DFT results

According to MS0, the point defect V_O× (site 5 of 8) in Mg₃In₂SnO₈ in Cm, monoclinic (28 atoms per supercell, pure elements as reference) (remark: doubtful: it includes the strain energy of another functional's geometry) has a defect formation energy of 4.64 eV.
At the r²SCAN+SOC level, the point defect V_Al× (next to 1 As and 3 Sb) in In₃Al₃As₂Sb₄ in Cm, monoclinic (36 atoms per supercell, pure elements as reference) (remark: doubtful: it includes the strain energy of another functional's geometry) shows a defect formation energy of 1.90 eV.
At the BEEF-vdW level, a neutral Bi vacancy (site 1 of 4) in Ca4Ni3Bi8 in P-4m2 (30-atom cell, from the pure elements) (remark: doubtful: it includes the strain energy of another functional's geometry) shows a defect formation energy of 0.55 eV.
At the r2SCAN meta-GGA level, the point defect Sn_Ta× (site 2 of 2) in Ta₃Sn in P4/mmm, tetragonal (32-site supercell, μ_Ta at the Ta-rich limit) shows a defect formation energy of 0.97 eV.